monoclinic Te3ThTl2 (C2/m, monoclinic) by phonons at Γ and the response to a field (r2SCAN+rVV10) => static dielectric constant used in AMSET 20.2, effective polar optical phonon energy ħω_po 14 meV
orthorhombic TeY2Zn (Cmcm, orthorhombic) by DFT (r2SCAN) => rms Fermi velocity 3.55 10⁵ m/s, a-axis plasma frequency 3.29 eV, ω_p,b 1.70 eV, Drude plasma frequency for E ∥ c 3.08 eV
B2 FeCo (Pm-3m) by r2SCAN+rVV10 => theoretical density 8.45 g/cm³, energy above the lowest-energy combination of other phases -21 meV atom⁻¹, atomization energy per atom 5.17 eV per atom, density of states at the Fermi level 0.32 per eV per atom; vs lab value: density = 8.23 g/cm³ (wairauite, calculated from X-ray cell)
orthorhombic B3Ba3ClO9Pb2 (C2221, orthorhombic) by DD-r2SCANH with spin-orbit coupling => DD-r²SCANH direct–fundamental gap difference E_g,dir − E_g 0.02 eV
orthorhombic As2K2P (Fmmm, orthorhombic) by r2SCAN+rVV10 => net spin moment 0.00 μB per atom
PbS2 (P63mc) by optB86b-vdW => theoretical density 6.34 g/cm³, energy above the lowest-energy combination of other phases 369 meV atom⁻¹, density of states at the Fermi level 0.21 per eV per atom
tetragonal Ag2BGaSe4 (I-4, tetragonal), temperature: 600, bands: hse06, carriers: holes, doping: 19 by AMSET without the carriers' screening of phonons (r2SCAN's bands fitted to HSE06's, with spin-orbit coupling) => Seebeck coefficient calculated with AMSET at 600 K and a hole concentration of 10¹⁹ cm⁻³ 512 uV/K, AMSET-calculated p-type power factor maximized over carrier concentration at 600 K 17.6 μW/(cm K²), AMSET best-axis power factor S²σ at optimal hole doping at 600 K 22.6 μW/(cm K²), best-to-worst-axis S²σ ratio at 600 K from AMSET, at the hole concentration that maximises the best-axis S²σ 2.9, p-type zT_max at 600 K for an assumed κ_lat 0.69
OsSe2 (Pa-3) by DFT (r2SCAN) => theoretical density 10.84 g/cm³, energy above the lowest-energy combination of other phases -108 meV atom⁻¹, atomization energy per atom 4.66 eV per atom, density of states at the Fermi level 0.02 per eV per atom; vs lab value: cohesive energy = 4.42 eV per atom (heats of formation)
orthorhombic Mg2MnPd6 (Pnma, orthorhombic), (010)-oriented surface by DFT (r2SCAN) => workfunction 4.27 eV
monoclinic NdS4Tl5 (C2/m, monoclinic), (20-1)-oriented surface by DFT (r2SCAN) => surface energy 0.13 J/m^2
tetragonal CuN2Sr2 (I4/mmm, tetragonal), (211)-oriented surface by DFT (r2SCAN) => surface energy 0.82 J/m^2
triclinic Ag2CdGa2Se8Zn3 (P1, triclinic) by hybrid DFT (HSE06) => lattice thermal conductivity along the a axis at 300 K from the Boltzmann transport equation with HSE06 2.80 W/m-K, phononic thermal conductivity κ_ph parallel to the crystallographic b axis at 300 K from the BTE at the HSE06 level 2.50 W/m-K, lattice thermal conductivity along the c axis at 300 K (BTE, HSE06) 2.56 W/m-K, phonon mean free path at which the normalized cumulative κ_L reaches 0.5 (BTE with HSE06, T = 300 K) 137.4 nm, direction-averaged LTC in the isotopically pure limit at 300 K (phonon BTE at the HSE06 level) 2.64 W/m-K, τ_4ph⁻¹/τ_tot⁻¹ for heat-carrying phonons at T = 300 K (HSE06, Boltzmann equation) 16.9 %
rhombohedral CHf6 (R-3, rhombohedral), (10-11)-oriented surface by DFT (r2SCAN) => surface energy 2.00 J/m^2
KCoO2 (P63/mmc) by r2SCAN+U => enthalpy of formation -1.36 eV per atom
rhombohedral Cd2GeI6 (R-3m, rhombohedral) by DD-r2SCANH with spin-orbit coupling => calculated bandgap energy 3.05 eV
triclinic BrMoNdO4 (P-1, triclinic) by hybrid DFT (HSE06) => volume per atom 19.2 Å³/atom